Calculated properties

compound	method	remark	thermochemical reaction threshold ΔE(0 K) [eV]
the gas-phase dissociative ionization e⁻ + [LiCl]2 → LiCl⁺ + LiCl + 2 e⁻	ωB97M-V//ωB97X-D3(BJ)	not checked against measurements	11.82